Computed values

Calculations on MgAl₂O₄ spinel (+1% strain applied along the [110] axis) with DFT (LDA) yield an E_strain of 0.723 meV per atom and a uniaxial stress (tension positive) of 2.691 GPa.

Calculations on MgLiCuSnS₄ (I4̄, tetragonal) ((001) biaxial strain, ε = +3%) with DFT (LDA) yield an E_strain of 6.228 meV per atom and an average in-plane stress (σ_xx + σ_yy)/2 (tensile > 0) of 1.637 GPa.

Calculations on Ti₂W (I4/mmm, tetragonal) ((001) biaxial strain, ε = +3%) with EAM (force field) yield an E_strain of 15.50 meV per atom and an average in-plane stress (σ_xx + σ_yy)/2 (tensile > 0) of 5.133 GPa.

Calculations on BiSbIn₂O₆ (Pmn2₁, orthorhombic) (-1% strain applied along the [001] axis) with DFT (r2SCAN) yield an E_strain of 0.591 meV per atom and a uniaxial stress (tension positive) of -1.380 GPa.

Calculations on RbLi2SbBr6 (R-3) (-0.8% biaxial strain in the (0001) plane) with PET-MAD-S 1.6 (machine-learned potential) yield an E_strain of 0.489 meV per atom and an average in-plane stress (σ_xx + σ_yy)/2 (tensile > 0) of -0.281 GPa.

Calculations on InAlMo₂O₈ (P3̄m1, trigonal) ((0001) biaxial strain, ε = +0.5%) with DFT (r2SCAN) yield an E_strain of 0.449 meV per atom and an average in-plane stress (σ_xx + σ_yy)/2 (tensile > 0) of 0.888 GPa.

Calculations on CuHg2InTe4 (Cm) (+2.4% biaxial strain in the (010) plane) with vdW-DF yield an E_strain of 7.238 meV per atom and an average in-plane stress (σ_xx + σ_yy)/2 (tensile > 0) of 1.289 GPa.

Calculations on Ba2SrCl6 (P-62m) (+4.5% shear strain between [1-100] and [0001]) with r2SCAN+D3(BJ)-ATM yield an E_strain of 3.774 meV per atom and a shear component of the stress tensor of 0.976 GPa.

Calculations on Mg₅ZnO₆ (R32, rhombohedral) ((0001) biaxial strain, ε = -1%) with DFT (r2SCAN) yield an E_strain of 2.054 meV per atom and an average in-plane stress (σ_xx + σ_yy)/2 (tensile > 0) of -2.914 GPa.

Calculations on Cu2InGaSe2Te2 (C2) (+3% biaxial strain in the (001) plane, other dimensions held) with r2SCAN+rVV10 yield an E_strain of 18.67 meV per atom and an average in-plane stress (σ_xx + σ_yy)/2 (tensile > 0) of 3.641 GPa.

With r2SCAN+rVV10, we obtain for InS (Pnnm, orthorhombic) ((100) biaxial strain, ε = -1%) an E_strain of 0.941 meV per atom and an average in-plane stress (σ_xx + σ_yy)/2 (tensile > 0) of -0.634 GPa.

With optB88-vdW, we obtain for AgIn3Sb2Te2 (P-4m2) (+3% biaxial strain in the (001) plane, other dimensions held) an E_strain of 15.01 meV per atom and an average in-plane stress (σ_xx + σ_yy)/2 (tensile > 0) of 2.047 GPa.

Calculations on hexagonal BaBr₂ (P6̄2m, hexagonal) (uniaxially strained by +3% along [11̄00], zero transverse strain) with TM yield an E_strain of 4.449 meV per atom and a uniaxial stress (tension positive) of 1.437 GPa.

With DFT (LDA), we obtain for RbAlPH (P6₃mc, hexagonal) (+3% biaxial strain in (0001), no Poisson relaxation) an E_strain of 13.33 meV per atom and an average in-plane stress (σ_xx + σ_yy)/2 (tensile > 0) of 3.478 GPa.

With MACE-MPA-0 (machine-learned potential), we obtain for Mn₂OsSi (Pmmm, orthorhombic) ((100) biaxial strain, ε = +1.2%) an E_strain of 3.290 meV per atom and an average in-plane stress (σ_xx + σ_yy)/2 (tensile > 0) of 3.635 GPa.

Calculations on CdHg₂ZnTeS₃ (Amm2, orthorhombic) (+2.25% [010]/[001] shear strain) with PET-MAD-S 1.6 (machine-learned potential) yield an E_strain of 1.145 meV per atom and a shear component of the stress tensor of 0.603 GPa.